{"compound": "AsPTe3", "system": "neutral P vacancy in a sheet, 30-atom simulation cell, with respect to the elemental phases", "method": "GGA-PBE", "remark": "doubtful", "formation energy [eV]": 1.3}
{"compound": "zinc diiodide", "system": "isolated sheet", "method": "GGA-PBEsol", "electron affinity [eV]": 3.2}
{"compound": "(100)-oriented D022 vanadium trialuminide surface", "system": "film 3.8 angstroms in thickness", "method": "vdW-DF", "work function [eV]": 4.1}
{"compound": "InGaAl6N8", "space_group": "Pm", "method": "GGA-PBEsol", "lattice constant a [Å]": 5.498, "lattice constant b [Å]": 3.165, "lattice constant c [Å]": 10.25}